crystal, case, functional, remark, result
a Ga vacancy with added H near the interface of amorphous SiO2 on amorphous InGaZnO4 (model 2), 2.4 Å into the amorphous InGaZnO4 from interface 1, HSE06, one site in one model; a metastable level; the defect moves or rebonds away from this site; includes a wider rearrangement of the stack; this method missed its lab check, (+1/0) charge transition level above the VBM of amorphous InGaZnO₄ 1.36 eV
"missing O atom with H added, near the boundary of amorphous Al₂O₃ on amorphous InGaZnO₄", 0.4 angstroms inside the Al₂O₃ (amorphous) from interface 2, HISS, one site in one model; one charge is only metastable; the passivant doesn't stay bonded at the defect; includes a wider rearrangement of the stack; an unsure charge correction; the same calculation in HSE06 missed its lab check, (+3/+2) charge transition level above the VBM of amorphous InGaZnO₄ 4.89 eV; (+3/+1) charge transition level above the VBM of amorphous InGaZnO₄ 3.77 eV
an O vacancy with added 2 H near the interface of amorphous HfO2 on amorphous InGaZnO4, 2.4 Å into the amorphous InGaZnO4 from interface 1, TASK, one site in one model; the glass itself may hold the carrier; includes a wider rearrangement of the stack; the same calculation in HSE06 missed its lab check, (+2/0) charge transition level above the VBM of amorphous InGaZnO₄ 2.44 eV